Calculated properties

- one CH4 molecule on free-standing monolayer h-BN with a ten-atom hole (two fused rings) whose 8 rim atoms each carry one H, at the top of the barrier to passing through, sides of the relaxed defect inequivalent, one called upper: r2SCAN+rVV10 height of its centre of mass above the sheet's mid-plane 0.12 Å, radial distance of the mass center from the surface normal through the defect center 0.24 Å, QTAIM charge of the molecule -0.01 e, shortest distance from the molecule's H to the sheet's H 1.89 Å, smallest separation between carbon in the molecule and hydrogen in the sheet 2.45 Å, smallest separation between hydrogen in the molecule and boron in the sheet 2.54 Å